Relaxed structures from a DFT study of the aqueous equilibrium [Hf(OH)4(H2O)2] + C4H7NO4 ⇌ [Hf(C4H6NO4)(OH)3(H2O)2] + H2O; ligand, in any protonation state: L-aspartate

They can include metastable forms and fragments. Learned potentials proposed many of the starting structures.

A dissolved species (4 C, 13 H, 1 Hf, 1 N and 9 O atoms, singlet), relaxed in B3LYP-D4 in a continuum of water:
28
pbc="F F F"
Hf 1.403 1.067 1.192
N 0.175 -2.325 -1.602
C -1.037 -1.459 -1.721
C -1.868 -1.51 -0.443
C -1.24 -0.775 0.728
O 0.014 -0.5 0.617
O -1.924 -0.473 1.722
C -0.582 -0.037 -2.126
O 0.53 0.066 -2.696
O -1.374 0.906 -1.855
H -0.07 -3.319 -1.515
H 0.782 -2.203 -2.425
H -1.629 -1.866 -2.554
H -2.037 -2.558 -0.14
H -2.86 -1.081 -0.632
O -0.145 1.107 2.899
O 2.068 2.828 1.881
O 2.621 -0.12 2.261
O 2.322 0.943 -0.588
O -0.27 2.314 0.151
H 0.722 -2.046 -0.773
H -0.708 1.883 -0.633
H -0.937 0.557 2.634
H -0.477 1.974 3.181
H 1.609 3.665 2.031
H 3.07 -0.914 1.939
H 1.834 0.681 -1.392
H 0.008 3.196 -0.142

A dissolved species (4 C, 11 H, 1 Hf, 1 N and 8 O atoms, singlet), relaxed in B3LYP-D4 in a continuum of water:
25
pbc="F F F"
Hf 1.073 0.057 -0.463
N -1.09 -0.911 -0.449
C -1.976 -0.088 0.396
C -1.764 -0.408 1.882
C -0.357 -0.216 2.438
O 0.632 -0.136 1.603
O -0.191 -0.173 3.661
C -1.665 1.39 0.116
O -0.466 1.626 -0.3
O -2.516 2.26 0.324
H -1.448 -0.942 -1.407
H -1.078 -1.881 -0.12
H -3.035 -0.267 0.16
H -2.028 -1.467 2.055
H -2.458 0.186 2.492
O 1.598 -1.652 -1.41
O 2.328 1.605 -0.851
O 3.015 -0.648 0.611
O 0.312 0.467 -2.613
H 1.077 -2.027 -2.134
H 2.007 2.392 -1.313
H 3.27 -0.116 1.384
H 3.802 -0.681 0.042
H 0.016 1.377 -2.78
H 0.94 0.252 -3.322

A dissolved species (4 C, 11 H, 1 Hf, 1 N and 8 O atoms, singlet), relaxed in B3LYP-D4 in a continuum of water:
25
pbc="F F F"
Hf 0.372 -1.009 1.462
N -1.521 -0.502 -1.706
C -0.408 0.45 -2.024
C -0.552 1.81 -1.313
C -0.149 1.814 0.153
O 0.609 2.685 0.605
O -0.608 0.842 0.871
C 0.968 -0.195 -1.734
O 1.858 -0.074 -2.58
O 1.115 -0.78 -0.601
H -2.424 -0.01 -1.685
H -1.592 -1.215 -2.443
H -0.472 0.637 -3.101
H -1.602 2.139 -1.387
H 0.06 2.542 -1.855
O -0.412 -0.95 3.293
O 1.752 -2.414 1.842
O 1.988 0.584 1.919
O -1.135 -2.052 0.54
H -1.417 -1.034 -0.791
H 1.702 1.505 1.73
H -1.104 -0.404 3.687
H 2.5 -2.692 1.297
H 2.414 0.587 2.791
H -1.943 -2.262 1.03

A dissolved species (4 C, 9 H, 1 Hf, 1 N and 7 O atoms, singlet), relaxed in B3LYP-D4 in a continuum of water:
22
pbc="F F F"
Hf -0.909 -1.151 -0.129
N -0.51 1.199 -0.009
C 0.956 1.383 -0.05
C 1.58 1.124 1.329
C 1.319 -0.226 1.992
O 0.397 -0.996 1.493
O 1.963 -0.542 2.994
C 1.53 0.424 -1.107
O 0.81 -0.628 -1.339
O 2.613 0.657 -1.645
H -0.943 1.67 -0.809
H -0.903 1.642 0.826
H 1.224 2.407 -0.347
H 1.205 1.889 2.031
H 2.669 1.268 1.273
O -0.835 -3.119 -0.388
O -2.647 -0.872 0.78
O -1.903 -0.625 -2.07
H -0.196 -3.767 -0.711
H -3.183 -0.109 1.029
H -1.417 -0.72 -2.906
H -2.819 -0.906 -2.236

A dissolved species with 12 outer waters (4 C, 37 H, 1 Hf, 1 N and 21 O atoms, singlet), relaxed in B3LYP-D4 in a continuum of water:
64
pbc="F F F"
Hf -0.237 -0.227 1.483
N -0.552 -2.5 -2.24
C -1.628 -1.531 -2.609
C -2.888 -1.738 -1.769
C -2.72 -1.331 -0.317
O -1.503 -1.293 0.103
O -3.7 -1.067 0.4
C -1.059 -0.097 -2.515
O 0.184 0.041 -2.695
O -1.86 0.83 -2.249
H -0.925 -3.452 -2.004
H 0.146 -2.593 -2.986
H -1.874 -1.722 -3.663
H -3.185 -2.8 -1.794
H -3.719 -1.171 -2.207
O -2.227 -0.08 2.487
O 0.556 1.139 2.731
O 0.252 -1.939 2.433
O 1.232 -0.345 0.063
O -1.041 1.583 0.271
H -0.066 -2.181 -1.392
H -1.36 1.373 -0.642
H -2.945 -0.402 1.884
H -2.561 0.751 2.957
H 1.312 1.709 2.47
H 0.539 -2.027 3.352
H 1.011 -0.077 -0.848
H -0.365 2.313 0.162
O -0.566 2.534 4.745
H -0.217 3.435 4.676
H -0.119 2.025 4.013
O 0.787 3.488 -0.036
H 1.502 3.333 0.635
H 0.487 4.401 0.087
O 2.655 2.715 1.74
H 3.188 2.048 1.221
H 3.288 3.279 2.209
O 3.87 1.148 -2.425
H 3.544 0.261 -2.702
H 3.06 1.711 -2.487
O -3.049 2.111 3.67
H -2.203 2.383 4.105
H -3.114 2.666 2.857
O 1.444 2.487 -2.572
H 1.228 2.883 -1.7
H 0.91 1.657 -2.611
O 2.492 -2.627 -0.635
H 3.36 -2.656 -0.205
H 2.058 -1.799 -0.292
O 3.735 0.726 0.317
H 3.9 0.936 -0.634
H 2.85 0.285 0.29
O 0.632 -4.149 0.827
H 1.332 -3.752 0.261
H 0.416 -3.415 1.452
O 2.612 -1.287 -3.129
H 1.726 -0.868 -3.065
H 2.664 -1.838 -2.318
O -1.228 -4.917 -1.011
H -2.117 -4.901 -0.625
H -0.617 -4.665 -0.268
O -3.053 3.34 1.196
H -3.873 3.163 0.711
H -2.403 2.697 0.835

A dissolved species with 12 outer waters (4 C, 37 H, 1 Hf, 1 N and 21 O atoms, singlet), relaxed in B3LYP-D4 in a continuum of water:
64
pbc="F F F"
Hf -0.368 0.85 1.419
N -0.991 -2.469 -1.513
C -2.072 -1.56 -1.983
C -3.244 -1.548 -1.002
C -2.954 -0.761 0.265
O -1.705 -0.582 0.526
O -3.873 -0.334 0.984
C -1.513 -0.149 -2.278
O -0.283 -0.049 -2.562
O -2.322 0.805 -2.226
H -1.226 -3.475 -1.679
H -0.118 -2.294 -2.029
H -2.417 -1.963 -2.947
H -3.5 -2.581 -0.713
H -4.136 -1.129 -1.484
O -2.271 1.145 2.633
O 0.356 2.505 2.33
O 0.341 -0.578 2.65
O 1.007 0.514 -0.072
O -1.445 2.22 -0.035
H -0.771 -2.341 -0.511
H -1.836 1.779 -0.827
H -3.042 0.723 2.174
H -2.459 2.106 2.78
H 0.801 2.503 3.213
H 0.381 -1.497 2.306
H 0.622 0.365 -0.959
H -0.942 3.011 -0.403
O 1.55 2.476 4.804
H 1.54 1.501 4.984
H 2.489 2.711 4.741
O 1.791 -1.885 -2.937
H 1.136 -1.155 -2.946
H 2.147 -1.879 -2.019
O -0.093 4.19 -1.144
H 0.285 3.639 -1.871
H 0.649 4.292 -0.498
O -1.219 -5.136 -2.356
H -0.409 -4.966 -2.9
H -0.95 -5.794 -1.697
O 1.303 -0.223 5.123
H 0.967 -0.415 4.203
H 2.149 -0.692 5.189
O 0.917 -4.333 -3.869
H 1.698 -4.904 -3.92
H 1.25 -3.468 -3.523
O 1.018 2.416 -2.997
H 1.809 2.29 -2.433
H 0.502 1.585 -2.883
O 0.414 -2.957 1.135
H 1.24 -2.681 0.672
H 0.558 -3.877 1.401
O 2.449 -1.736 -0.236
H 3.345 -1.644 0.12
H 1.999 -0.858 -0.088
O 1.917 4.143 0.752
H 2.449 3.506 0.228
H 1.381 3.567 1.353
O -1.988 3.832 2.975
H -1.084 3.534 2.708
H -2.301 4.377 2.237
O 2.953 2.142 -0.917
H 3.815 1.699 -0.916
H 2.307 1.488 -0.533

A dissolved species with 12 outer waters (4 C, 33 H, 1 Hf, 1 N and 19 O atoms, singlet), relaxed in B3LYP-D4 in a continuum of water:
58
pbc="F F F"
Hf -0.606 0.566 1.275
N 0.122 2.809 1.493
C 1.602 2.805 1.524
C 2.129 2.399 2.91
C 1.64 1.084 3.505
O 0.591 0.52 2.997
O 2.23 0.606 4.481
C 2.091 1.842 0.431
O 1.313 0.844 0.193
O 3.167 2.039 -0.146
H -0.205 3.364 0.698
H -0.249 3.269 2.33
H 2.004 3.802 1.298
H 1.843 3.183 3.632
H 3.228 2.381 2.895
O -0.507 -1.427 0.866
O -2.375 0.766 2.078
O -1.354 1.232 -0.652
H 0.281 -1.771 0.404
H -3.325 0.885 1.85
H -0.781 1.154 -1.486
H -2.275 0.934 -0.901
O 1.739 -1.658 -1.041
H 1.004 -1.738 -1.692
H 1.696 -0.73 -0.724
O -1.658 -3.371 2.384
H -1.185 -2.665 1.872
H -0.963 -3.977 2.682
O -4.957 0.914 1.147
H -5.316 1.81 1.064
H -4.648 0.675 0.241
O 3.596 3.138 -4.681
H 3.289 2.478 -4.013
H 2.838 3.256 -5.273
O 3.756 -1.274 -2.875
H 3.544 -1.785 -3.671
H 3.07 -1.534 -2.211
O -3.741 0.181 -1.217
H -4.117 0.299 -2.102
H -3.376 -0.746 -1.186
O -2.401 -2.124 -0.988
H -1.755 -1.85 -0.287
H -2.79 -2.96 -0.636
O -0.398 -1.833 -2.819
H -1.189 -2.055 -2.267
H -0.405 -2.444 -3.57
O -0.007 0.916 -2.864
H 0.969 1.061 -2.821
H -0.12 -0.056 -2.968
O 2.747 1.303 -2.811
H 2.974 1.546 -1.885
H 3.144 0.407 -2.934
O -3.296 -4.341 0.393
H -2.703 -4.098 1.149
H -2.96 -5.191 0.072
O 1.143 -1.858 5.244
H 1.51 -0.984 4.974
H 0.4 -2 4.639

A dissolved species with 12 outer waters (4 C, 33 H, 1 Hf, 1 N and 19 O atoms, singlet), relaxed in B3LYP-D4 in a continuum of water:
58
pbc="F F F"
Hf -0.688 -0.339 0.324
N -0.256 1.989 0.279
C 1.192 2.179 0.491
C 1.578 2.008 1.975
C 1.318 0.631 2.571
O 0.265 -0.004 2.143
O 2.063 0.151 3.427
C 1.93 1.133 -0.352
O 1.279 0.053 -0.584
O 3.101 1.332 -0.718
H -0.532 2.384 -0.626
H -0.796 2.508 0.988
H 1.517 3.18 0.176
H 0.992 2.73 2.569
H 2.637 2.259 2.11
O -0.388 -2.322 0.29
O -2.589 -0.047 0.973
O -1.332 -0.246 -1.762
H 0.109 -2.78 -0.43
H -3.239 -0.764 0.895
H -0.678 -0.632 -2.429
H -2.221 -0.705 -1.921
O 4.526 3.563 0.131
H 5.066 3.837 -0.625
H 4.011 2.79 -0.197
O 3.389 -3.078 -0.27
H 3.841 -2.259 -0.586
H 2.972 -2.851 0.592
O 1.884 -2.691 2.05
H 1.048 -2.548 1.556
H 1.99 -1.885 2.585
O -2.148 2.481 -2.306
H -2.738 2.512 -1.521
H -1.822 1.561 -2.295
O -2.975 -3.287 -0.047
H -2.958 -4.229 -0.271
H -2.032 -3.035 0.108
O -3.614 -1.501 -1.998
H -3.455 -2.23 -1.343
H -3.741 -1.943 -2.852
O -3.638 2.332 0.066
H -3.349 1.438 0.377
H -4.606 2.3 0.034
O -2.153 3.464 2.19
H -2.267 2.689 2.784
H -2.763 3.259 1.45
O 0.419 -1.333 -3.379
H 0.034 -1.702 -4.188
H 0.731 -2.113 -2.855
O 1.165 -3.373 -1.724
H 2.039 -3.305 -1.242
H 1.086 -4.294 -2.013
O -2.566 1.028 3.537
H -3.463 0.985 3.9
H -2.622 0.578 2.66
O 4.66 -0.847 -1.291
H 4.712 -0.947 -2.254
H 4.077 -0.062 -1.149

A dissolved species with 12 outer waters (4 C, 39 H, 1 Hf, 1 N and 22 O atoms, singlet), relaxed in B3LYP-D4 in a continuum of water:
67
pbc="F F F"
Hf 0.123 0.674 0.801
N -0.289 -2.734 -1.889
C -1.728 -2.506 -2.198
C -2.589 -2.571 -0.93
C -2.339 -1.432 0.044
O -1.173 -0.916 -0.003
O -3.238 -1.057 0.83
C -1.911 -1.17 -2.953
O -0.887 -0.475 -3.192
O -3.093 -0.885 -3.265
H -0.124 -3.61 -1.335
H 0.275 -2.775 -2.745
H -2.042 -3.316 -2.872
H -2.391 -3.516 -0.396
H -3.649 -2.583 -1.212
O -1.703 0.714 2.181
O 0.436 2.448 1.806
O 0.608 -0.851 2.136
O 0.888 0.47 -1.128
O -1.362 1.94 -0.345
H 0.06 -1.958 -1.311
H -1.269 2.041 -1.328
H -2.436 0.156 1.816
H -2.046 1.616 2.395
H 0.965 3.109 1.303
H -0.139 -1.269 2.588
H 0.248 0.187 -1.811
H -2.339 1.846 -0.173
O 2.432 0.772 0.947
H 2.881 0.142 0.342
H 2.756 0.547 1.856
O -3.973 1.667 -2.887
H -3.162 2.198 -2.982
H -3.665 0.75 -3.099
O 2.858 -0.225 3.465
H 3.454 -0.997 3.339
H 1.975 -0.551 3.152
O 0.413 -4.702 -0.037
H 0.93 -5.47 -0.324
H 1.07 -4.082 0.374
O 1.538 2.847 -2.154
H 1.397 1.935 -1.768
H 2.324 2.779 -2.716
O 1.688 2.29 4.246
H 1.229 2.358 3.372
H 2.219 1.477 4.158
O 2.108 -2.809 0.984
H 2.474 -2.342 0.2
H 1.528 -2.123 1.412
O -4.015 1.597 -0.132
H -4.119 1.579 -1.116
H -4.009 0.662 0.145
O -1.924 3.377 2.649
H -0.983 3.192 2.372
H -1.873 3.618 3.585
O -1.107 2.263 -3.04
H -0.184 2.586 -2.975
H -1.032 1.302 -3.255
O 2.985 -1.124 -1.036
H 3.594 -1.074 -1.787
H 2.185 -0.571 -1.268
O 1.847 4.277 0.199
H 1.802 3.804 -0.668
H 2.787 4.284 0.431
O 4.197 -2.593 2.797
H 5.017 -2.468 2.297
H 3.501 -2.749 2.111

A dissolved species with 12 outer waters (4 C, 39 H, 1 Hf, 1 N and 22 O atoms, singlet), relaxed in B3LYP-D4 in a continuum of water:
67
pbc="F F F"
Hf 0.91 0.318 1.416
N -0.903 -2.665 -1.851
C -2.141 -2.076 -1.273
C -2.385 -2.584 0.146
C -1.49 -1.946 1.196
O -0.535 -1.224 0.758
O -1.725 -2.144 2.409
C -2.097 -0.54 -1.381
O -1.271 -0.033 -2.183
O -2.912 0.098 -0.66
H -1.024 -3.688 -2.044
H -0.666 -2.188 -2.728
H -2.972 -2.409 -1.913
H -2.246 -3.677 0.185
H -3.43 -2.399 0.43
O -0.071 -0.332 3.378
O 1.079 2.002 2.589
O 2.056 -1.374 1.818
O 1.073 0.629 -0.627
O -1.125 1.351 1.113
H -0.073 -2.579 -1.223
H -1.779 0.921 0.519
H -0.747 -1.046 3.196
H -0.521 0.405 3.858
H 1.389 2.826 2.168
H 1.742 -1.986 2.498
H 0.275 0.463 -1.163
H -1.01 2.278 0.756
O 3.114 1.004 1.113
H 3.194 1.71 0.433
H 3.732 0.281 0.839
O -1.101 2.73 -2.544
H -0.867 3.101 -1.666
H -1.138 1.756 -2.403
O 1.197 -5.624 -0.608
H 1.966 -6.072 -0.992
H 1.446 -4.667 -0.565
O 2.599 2.783 -0.939
H 3.059 2.86 -1.787
H 1.948 2.033 -1.022
O 1.671 4.389 1.059
H 2.121 3.962 0.292
H 2.137 5.222 1.22
O -0.818 2.092 4.421
H -1.641 2.428 4.036
H -0.12 2.238 3.717
O 2.917 -0.927 -1.857
H 2.251 -0.295 -1.468
H 2.922 -0.77 -2.812
O 1.617 -2.947 -0.499
H 1.711 -2.471 0.359
H 2.138 -2.395 -1.124
O -1.067 -5.461 -2.129
H -0.227 -5.624 -1.629
H -0.903 -5.802 -3.022
O -3.396 4.627 0.28
H -3.618 3.868 -0.318
H -3.802 4.406 1.132
O -0.8 3.758 0.045
H -1.623 4.26 0.245
H -0.031 4.206 0.46
O -3.749 2.593 -1.54
H -3.516 1.707 -1.172
H -2.946 2.807 -2.062
O 4.447 -1.3 0.502
H 3.659 -1.565 1.034
H 4.115 -1.298 -0.418
